First-principles data

Crystal, Symmetry, Case, Functional, Remark, Result, lab value
NbWO4, "I-4m2, tetragonal", "(100) slab, 6.0 Å thick film", GGA-PBE, -, electronic DOS in a window of about ±0.2 eV centered on the Fermi energy 0.462 states/eV per atom, -
CrTiHfN3, "I4mm, tetragonal", -, GGA-PBEsol, -, electronic DOS in a window of about ±0.2 eV centered on the Fermi energy 0.362 states/eV per atom; spin polarization near EF -6.09 %; maximum site-projected spin moment 1.945 μB, -
VCl3, "R-3, rhombohedral", "sheet, number of layers: 2", r2SCAN+rVV10, -, E_vac − E_CBM 6.00 eV, -
Cd4S3Te, "R-3m, rhombohedral", "Ga(Cd) defect (next to 6 S), site fraction 1/16", r²SCAN, -, lattice parameter along the a axis 3.954 Å; unit-cell parameter c 39.06 Å; average of the 6 shortest interatomic distances from the doping site 2.634 Å; relative change in volume per atom -0.416 %, -
FeCu4Al5, "P4/mmm, tetragonal", "Ru(Fe) defect, site fraction 1/4", r²SCAN, -, ΔE_sub -1.25 eV, -
Sn3SeTe2, "P-3m1, trigonal", -, HSE06@PBE, "doubtful: the step to a band edge, which was taken from another method's bands, may not hold here", calculated band-gap energy 0.00 eV, -
In6PAs5, "Cm, monoclinic", "In(As) (q = 0) defect (site 4 of 5), supercell size: 36 atoms, reference: pure elements", LDA, doubtful: it includes the strain energy of another functional's geometry, defect formation energy 1.90 eV, -
HfZrTi2N4, "C2/m, monoclinic", "V(Zr) (q = 0) defect, 32-site supercell", r²SCAN, -, electronic DOS in a window of about ±0.4 eV centered on the Fermi energy 0.313 states/eV per atom, -
Sc3Ga2N5, C2/m, "(001) surface, 9.8 Å film", GGA-PBEsol, -, E_vac − E_CBM 4.34 eV, -
zinc-blende HfC, -, "(110) slab, 5.4 Å thick film", LDA, doubtful: it includes the strain energy of another functional's geometry, surface formation energy 2.36 J m-2, "HfC (phase not stated): mean surface energy 2.13 J/m² (1723 K, multiphase equilibrium)"
CrB-type CaSi, Cmcm, "(001) surface, 7.7 Å film", r²SCAN, -, electronic DOS in a window of about ±0.2 eV centered on the Fermi energy 0.427 states/eV per atom, -
TaVNb2O10, Pm, -, HSE, doubtful: it includes the strain energy of another functional's geometry, ΔE_mix vs. Pmc21 TaNbO5 and Pmc21 VNbO5 4.719 meV per atom, -
Ga2SeS, P3m1, "sheet, 2 layers", HSE06@PBE, doubtful, IP 5.86 eV, -
W2MoS6, -, "V(S) (q = 0) defect (next to 2 Mo and 1 W) in a sheet, 27-site supercell", HSE06@PBE, -, IP 5.78 eV, -
B2AsSb, "R3m, rhombohedral", "Si(Sb) defect, site fraction 1/7", revPBE+D3(BJ), -, ΔE_sub -0.76 eV, -
Mg2Zn3S5, "R3m, rhombohedral", "(11-20) slab, 3.9 Å thick film", GGA-PBEsol, -, E_vac − E_CBM 3.28 eV, -
L12 Pd3Fe, Pm-3m, "(111) surface, 9.0 Å film", LDA (VWN), -, calculated band-gap energy 0.00 eV, "bulk Pd3Fe (Pm-3m): band gap 0 eV (a metal, no gap)"
Pd2GeSi, "Pmn2_1, orthorhombic", -, GGA-PBEsol, -, formation energy per atom -0.56 eV per atom, -
WMoIrCo4Cu, "Pm, monoclinic", -, vdW-DF-cx, doubtful: it includes the strain energy of another functional's geometry, ΔE_mix vs. Amm2 WMoIrCo5 and Amm2 WMoIrCu5 18.58 meV per atom, -
LaSi2TaO8, "I-4m2, tetragonal", "(100) slab, 6.9 Å thick film", HSE06@PBE, -, E_vac − E_CBM 3.33 eV, -
TiO2(B), C2/m, "(100) surface, 5.8 Å film", vdW-DF-cx, doubtful: it includes the strain energy of another functional's geometry, surface formation energy 1.74 J m-2, "TiO2 (rutile, P42/mnm): mean surface energy 2.2 J/m² (calorimetry)"
HfMoAs2, "Imm2, orthorhombic", -, PET-OMAD-S (machine-learned potential), -, lowest zone-centre optic mode frequency (negative when imaginary) 115.7 cm-1, -
B1 YN, -, "(001) slab, 22.1 Å thick film", r²SCAN, -, E_vac − E_CBM 2.78 eV, -
SiGe5N8, "Pm, monoclinic", -, PBE0, -, calculated max. energy gap near EF 4.870 eV; calculated energy gap between occupied and unoccupied states 4.870 eV, -
MgZnSSe, I212121, -, GGA-PBEsol, -, formation energy per atom -1.02 eV per atom, -
SiGe, "I-4m2, tetragonal", "(100) slab, 3.9 Å thick hydrogen-passivated film", r²SCAN, -, E_vac − E_CBM 2.88 eV, -
BaSnF6, "R-3, rhombohedral", -, r²SCAN, -, calculated band-gap energy 5.81 eV, -
Bi2S2BrCl, "Pmn2_1, orthorhombic", -, PBE+D3, -, harmonic average of the effective mass of holes over crystal directions 0.753 m0, -
InScO3, P63/mmc, "neutral O interstitial, 30-atom cell, from the pure elements", PBE+rVV10L, doubtful: it includes the strain energy of another functional's geometry, defect formation energy 1.16 eV, -
cotunnite (PbCl2), -, "(010) slab, 6.7 Å thick film", GGA-PBEsol, -, IP 7.24 eV, -
Co4AgPd3, "R-3m, rhombohedral", -, EAM (force field), -, atomic volume 13.5 Å³/atom, -
MgZnO2, P4/mmm, "(110) surface, 10.6 Å film", HSE06@PBE, -, IP 5.87 eV, -